First-principles data

GFN1-xTB (tight binding) gives hcp Ru (P63/mmc) (+3% uniaxial strain along [11-20], other dimensions held) (remark: without LO-TO splitting) a highest-frequency Γ mode without LO–TO splitting of 186 cm^-1.

DFT (r2SCAN) gives Sc3PtIn2 (No. 123) a lowest zone-center optical phonon frequency (negative if imaginary) of 52.35 cm^-1.

DFT (LDA) gives aluminum monophosphide (No. 136) (remark: without LO-TO splitting) a highest-frequency Γ mode without LO–TO splitting of 466 cm^-1.

DFT (PBEsol) predicts that beta-NaFeO2-type magnesium silicon nitride (-2.4% uniaxial strain along [100]) has a lowest zone-center optical phonon frequency (negative if imaginary) of 208.5 cm^-1, an average electronic part of the relative permittivity of 4.423 and a long-wavelength index of refraction (isotropic average) of 2.103.

DFT (PBEsol) gives YLu5WO12 (P1) a static dielectric constant of 24.1.

PET-OMAD-S (machine-learned potential) gives Ti3AlN4 (No. 221) an isotropic shear modulus μ (Hill approximation) of 179.6 GPa, an E_VRH of 444.8 GPa, a maximum phonon frequency at Γ (simulation cell) of 609.9 cm^-1, an AlN–TiN mixing energy (Fm-3m endmembers as reference) of 98.86 meV/atom, a ν (Hill average) of 0.238 and a longitudinal acoustic velocity (polycrystalline average) of 10.09 km/s.

DFT (r2SCAN) gives InAl3As3P (No. 6) a density of 3.986 g cm⁻³, an average nearest-neighbor distance of 2.447 angstrom, a unit cell dimension a of 6.645 angstrom, a lattice constant b of 4.038 angstrom, a c-axis lattice parameter of 7.010 angstrom and a conventional unit-cell parameter β of 90.07 deg.

DFT (LDA) predicts that Y2ZnAl (No. 38) (remark: doubtful: it includes the strain energy of another functional's geometry) has a formation enthalpy of -0.35 eV atom⁻¹.

DD-RSH-CAM gives MgBeGe2As4 (I-4) a calculated energy gap of 1.23 eV.

r2SCAN+D3(BJ) gives LaYAg2Te4 (P21) a volume per atom of 30.9 Å^3/atom.

r2SCAN+rVV10 predicts that MnRu4Ga3 (No. 166) (remark: not the ground state) has a formation enthalpy of -0.35 eV atom⁻¹.

HSE12 predicts that GeSiC (No. 44) (-1.5% uniaxial strain along [100]) has a volume per atom of 13.9 Å^3/atom.

hybrid DFT (HSE06) gives CaScB4 (P6/mmm) a calculated energy gap of 0.00 eV.

hybrid DFT (HSE06) predicts that InGaScP3 (No. 186) (on the lattice of InGaAlP3) has a calculated Eg (direct) of 1.927 eV.

DFT (PBEsol) gives SrGa4 (No. 139) a lowest zone-center optical phonon frequency (negative if imaginary) of 44.27 cm^-1.

DFT (r2SCAN) gives Mo4Al3Pt (No. 42) a formation enthalpy of -0.25 eV atom⁻¹.

hybrid DFT (HSE06) predicts that Er2Ni2Sn (No. 71) (remark: not the ground state) has a net magnetization of 1.27 μ_B/atom.

DFT (r2SCAN) predicts that ScZrN2 (P4/mmm) (-1.5% uniaxial strain along [110]) has a lowest zone-center optical phonon frequency (negative if imaginary) of 240.5 cm^-1.

hybrid DFT (HSE06) predicts that SrCdO2 (No. 123) (on the lattice of SrCuO2) has a calculated energy gap of 0.00 eV.

PET-MAD-S 1.6 (machine-learned potential) predicts that SrIrCuZn (R3m) (-1% uniaxial strain along [1-100]) has a volume per atom of 21.0 Å^3/atom.

hybrid DFT (HSE06) predicts that AlB2-type hafnium diboride (+1% uniaxial strain along [1-100]) has a lowest zone-center optical phonon frequency (negative if imaginary) of 448.6 cm^-1.

r2SCAN0 predicts that Zn2AlBiO6 (No. 146) has a calculated energy gap of 3.29 eV.

DFT (PBEsol) gives Mo5CuAl2 (No. 115) a volume per atom of 14.7 Å^3/atom.

DFT (r2SCAN) gives GaAl4N2As3 (No. 160) (+1.5% biaxial strain in the (0001) plane) a unit cell dimension a of 3.703 angstrom, a c-axis lattice parameter of 45.18 angstrom, a density of 3.997 g cm⁻³, an average nearest-neighbor distance of 2.162 angstrom, a min. N–1NN distance of 1.867 angstrom and a maximum first-shell N–neighbour separation r_max of 2.192 angstrom.

GW (G0W0 from HSE06) gives MgAl2GeN4 (No. 121) a calculated Eg (direct) of 5.263 eV.

hybrid DFT (HSE06) gives AlGaO2 (No. 44) (remark: doubtful: it includes the strain energy of another functional's geometry) a GaO–AlO mixing energy (Immm endmembers as reference) of -49.28 meV/atom.

SCAN gives zirconium monogermanide (No. 225) a volume per atom of 20.1 Å^3/atom.

DFT (PBEsol) predicts that 10H-carborundum (No. 156) (-0.5% biaxial strain in the (10-10) plane) has a static dielectric constant of 10.6. As measured, unstrained SiC (4H, P63mc) has a static permittivity of 10.

DFT (r2SCAN) predicts that CaMn2As2 (P21/m) (remark: doubtful) has a lowest zone-center optical phonon frequency (negative if imaginary) of 80.63 cm^-1.

PBE0 predicts that Ba4N2HCl (No. 166) has a bulk modulus B of 39 GPa.

DFT (r2SCAN) gives CaInN (P4/nmm) (on the lattice of SrInN) a lowest zone-center optical phonon frequency (negative if imaginary) of 78.01 cm^-1.

hybrid DFT (HSE06) predicts that RbScZnBr6 (No. 149) has a volume per atom of 35.3 Å^3/atom.